First-principles data

Crystal, System, Theory, Remark, Result
a free-standing (110) film of 6 cation layers cut from rutile (P42/mnm) TiO2, "2×1 cell, bare, doped with 2 Sm for Ti and 1 O vacancy per 38 Å² cell, dopants in the second cation layer", r2SCAN+rVV10, not checked against measurements, solution energy (taking up bixbyite Sm2O3 and giving off rutile TiO2) 0.543 eV per Sm; change in E_vac(dopant side) − E_vac(far side) due to doping 0.28 eV
free-standing (001) slab of monoclinic (P21/c) HfO2 with 6 cation layers, "(2×1) surface supercell, unpassivated, 2 Sm_Hf + 1 V_O per 53 Å², dopants in the central layers", LDA on r2SCAN+rVV10 geometries, not checked against measurements; the doped film is only metastable, Sm solution energy with bixbyite Sm2O3 as source and monoclinic HfO2 as sink 0.817 eV per Sm; magnitude of the doping-induced change in the vacuum-level step 0.51 eV
vacuum-separated Hf0.5Zr0.5O2 (100) slab containing 6 cation planes and constructed from the non-centrosymmetric orthorhombic structure (space group Pca2_1), "polar axis ∥ c, Hf–Zr alternating planes, 1×2 cell, bare, 2 Sm on Hf and 1 V_O per 51 Å² cell, dopants at the outermost cation layer of the lower-vacuum-level face (as found before doping)", LDA on r2SCAN+rVV10 geometries, not checked against measurements; the doped film is only metastable, "Sm solution energy with bixbyite Sm2O3 as source and monoclinic HfO2 as sink -0.225 eV per Sm; change with doping in E_vac(high) − E_vac(low), with high and low denoting the faces as ranked before doping 1.28 eV"